Calculated properties

r2SCAN+rVV10 predicts that the band of the bend of SiH bonded to two N and O (the higher in wavenumber of 2 such; one mode per cell) at the reacting site after the step Hf-O-H* + SiH(NMe2)3 → Hf-O-SiH(NMe2)2* + HNMe2 (earlier: HfCl4 binds at O-H and loses Cl as HCl, then H2O replaces the grafted group's Cl with OH, releasing HCl (three times)) on hydroxylated α-cristobalite SiO2(101) (single silanols, 4.9 OH/nm²) (cell area 1.6 nm²) (remark: the product may have lower forms) has a contrib. of named motion to band of 70 %.

r2SCAN with HSE06 band edges predicts that Cl at an interstitial site in Y3Al5O12 garnet (best-case growth conditions for incorporation, μ_Cl = -1.2 eV with the elemental standard state as zero) (remark: a lower state may be missing; the guest may have taken a host atom's site; not checked against measurements) has a formation energy in the +2 charge state with the Fermi level at the valence band maximum of 2.76 eV and a formation energy in the 0 charge state with the Fermi level at the valence band maximum of 6.36 eV.

r²SCAN gives an O atom (bonded to 3 Ga; 3.32 Å from the defect) at interstitial H (charge -1; as H on metal; nearest metals Ga at 1.6 Å, In at 2.3 Å, Ga at 3.0 Å, In at 3.1 Å and Ga at 3.2 Å) in non-crystalline In-Ga oxide of metal composition In:Ga = 1:5 (remark: such values missed their lab check; a learned potential made the glass; usually not the lowest form at this charge) a ¹⁷O quadrupole coupling constant (C_Q) of 4.67 MHz and an asymmetry ηQ of the quadrupole coupling tensor of 0.86.

PBE0-D3(BJ)/SMD//B3LYP-D4 predicts that the aqueous cleavage of the Ge-Ge bond of Ge(OGeH3)(GeH3)2-GeH3 (a cluster model of germanium under its native oxide) by HF (direct reaction in 1 M etchant without forming an adduct, 3 extra explicit solvent waters) (remark: this method missed its lab check; ωB97M-V's barriers for Ge and SiGe are far above those from measured etch rates) has a maximum Gibbs energy rise from the reactants or any minimum to a later transition state at 25 °C of 142.5 kJ/mol and a log10 of the reaction rate per bond in 1/s from the Eyring equation at 25 °C with 1 M etchant of -12.2.

HSE06 on r2SCAN+rVV10 geometries gives perovskite SrZrO3 with 2 K for Sr and 1 O vacancy in 8 formula units (lowest arrangement found, stress-free, space group Pm) (remark: not checked against measurements) a calculated band gap of 4.32 eV.

r²SCAN predicts that B occupying a lattice site of Si with additional H near the interface between a film of Si3N4 and its Si(001) substrate (z = 9.3 Å into Si, with z = 0 at interface 1) (remark: one site in one model; one charge is only metastable; the same calculation in HSE06 missed its lab check) has a (0/-1) charge transition level above the Si VBM of 0.95 eV.

RPBE on r2SCAN geometries predicts that Sb dissolved in cubic TiN in #225 (chemical potentials bounded by the elemental phases or spontaneous vacancy formation, competing compounds not considered) (remark: the same calculation in r2SCAN missed its lab check) has a Q (V_Ti mechanism, equilibrium, Ti-rich, from the most stable site) of 4.81 eV, an equilibrium activation energy for diffusion by the N vacancy mechanism, relative to its most stable site (Ti-rich limit) of 3.61 eV, an equilibrium activation energy for diffusion by the Ti vacancy mechanism, relative to its most stable site (N-rich limit) of 3.04 eV and a Q (V_N mechanism, equilibrium, N-rich, from the most stable site) of 8.90 eV.

LAK ΔSCF on r2SCAN geometries gives the O atom (of those within 4 Å) whose 1s level changes most at an O vacancy holding one H (charge +1) in a-InGaZnO (In:Ga:Zn = 3:1:1) (remark: not checked against measurements; a learned potential made the glass; without the cell's charged background, about 0.2 eV higher per unit of positive charge; some sites include a lasting rearrangement of the glass) an O 1s XPS binding-energy shift from the element's mean in the defect-free film (24-site average) of 0.12 eV, an O 1s core-level binding energy shift relative to the O average in the defect-free film (minimum over 24 sites) of -0.71 eV, a maximum ΔEB(O 1s) over 24 sites, referenced to the mean for O in the defect-free film of 1.08 eV, an O 1s core-level shift (CLS) from the mean O 1s binding energy of the defect-free film, averaged over the 5 sites with 2 In and 2 Zn nearest neighbours of 0.00 eV, an O 1s BE shift vs. the defect-free film's O mean (average of the 3 sites with 3 In as bonded neighbors) of -0.39 eV and an O 1s core-level shift (CLS) from the mean O 1s binding energy of the defect-free film, averaged over the 4 sites with 3 In and 1 Ga nearest neighbours of 0.59 eV.